Formula; Symmetry; Case; Method; Remark; Result
the reaction Rh(C2H4)2(acac)* → Rh(C2H4)2* + acac* on Rh(111); -; acac: acetylacetonate; rev-vdW-DF2; this method puts whole depositions too far uphill; ΔE_rxn (species adsorbed separately) 0.00 eV
Si dangling bond (three Si back-bonds) near the interface of SiO2 on Si0.75Ge0.25(001) coherently strained to Si; -; 0.8 Å into the Si0.75Ge0.25 from interface 2, total charge 0, reaction: Si• + H2 → Si-H + H; HISS; "one path at one site in one model; the released atom ends up bonded, not free; an end point may not be fully relaxed; the same calculation in HSE06 missed its lab check"; "energy of the initial state with respect to the neutral dangling bond plus free H2 0.26 eV; ETS − E(DB⁰) − E(H2, gas) 1.43 eV; reaction energy for infinitely separated reactants and products 1.10 eV"
RuAl; Pm-3m; randomly placed Ru atoms on Al sites, 11.8 per 100 lattice sites, or 24% of the Al sites; r²SCAN on PBEsol geometries; run without spin, though such a defect may be magnetic; "approximate percentage of the projected density of states at EF on Ru atoms 99 %; approximate percentage of the projected density of states at EF on Al atoms 1 %"
the reaction Mo(NH2)Cp2* → MoCp2* + NH2* on Mo/N-terminated β-Mo2N(001); -; -; rev-vdW-DF2; this method missed its lab check; energy barrier for the surface reaction from the adsorbed initial state 0.50 eV
bare CoSi2(111), ending in a Si-Co-Si trilayer; -; Si atom (bonded to O and 3 C) of intact adsorbed SiMe3(OMe), coverage 0.91 per nm²; r²SCAN ΔSCF on r²SCAN+rVV10 geometries; "its lab check passed, but had no case like this; the hole is probably overscreened in this small cell"; "Si 2p3/2 XPS peak position on a Fermi-referenced binding-energy scale calibrated with one measured line 101.58 eV; Si 2p3/2 core-level shift with respect to the substrate line 2.19 eV; ΔBE_final(Si 2p3/2) vs. substrate peak 1.83 eV"
Si2N2O; Cmc21; P on Si's site, charge -2, spin 1/2, about C1 symmetry, nucleus: O with 1 Si at 1.62 Å and 1 P at 1.63 Å, 1.63 Å from the atom with the most spin; r²SCAN on HSE06 geometries; this charge is never the stable one; "quadrupolar coupling constant χ of oxygen-17 -5.21 MHz; spin density integrated over the atom's Voronoi cell 0.062 electrons"
gas-phase reaction Hf(MeCp)Cl3 → Hf(MeCp)Cl2 + Cl; -; -; CCSD(T)//PBE0-D3(BJ); not checked against measurements; bond dissociation energy at 298 K (as an enthalpy) 486.7 kJ mol⁻¹
α-cristobalite SiO2(101) with a surface NH2 density of 4.9 nm⁻²; -; band of the antisymmetric N-H stretch of weakly hydrogen-bonded NH2 bonded to Si (8 modes per cell), lateral cell size 1.6 nm²; rev-vdW-DF2; "such values missed their lab check in r2SCAN+rVV10; one of several forms of this termination"; ω_harm (intensity-weighted mean) 3486 1/cm
pair of neutral Tl atoms in vacuum; -; in the lowest electronic state located; scalar-relativistic r²SCAN; -; "highest occupied one-electron energy level at an internuclear separation of 0.45 Å -4.52 eV; highest occupied one-electron energy level at an internuclear separation of 0.5 Å -3.34 eV; highest occupied one-electron energy level at an internuclear separation of 0.6 Å -2.99 eV; highest occupied one-electron energy level at an internuclear separation of 0.7 Å -3.78 eV; highest occupied one-electron energy level at an internuclear separation of 0.8 Å -4.58 eV; highest occupied one-electron energy level at an internuclear separation of 0.9 Å -6.04 eV"
gaseous tris(acetylacetonato)indium (In(acac)3); -; In atom (bonded to 6 O), isolated, in vacuum; RPBE ΔSCF on r²SCAN+rVV10 geometries; "its lab check passed, but lacked some of these elements; its calibration, in a metal, may not carry over"; In 3d5/2 core-electron binding energy (CEBE) relative to vacuum after calibration to a single measured line 449.65 eV
SiCl3⁻ formation from Si(SiCl3)Cl by gas-phase DEA with loss of neutral SiCl; -; -; B2GP-PLYP-D3(BJ)//ωB97X-D3(BJ); not checked against measurements; 0 K thermochemical threshold energy -0.31 eV
gas-phase reaction TiF4(NH3) → TiF4 + NH3; -; -; PBE0-D3(BJ); not checked against measurements; "bond dissociation energy at 298 K (as an enthalpy) 72.0 kJ mol⁻¹; ΔS of reaction at T = 298 K and p = 1 bar 128 J/(mol K)"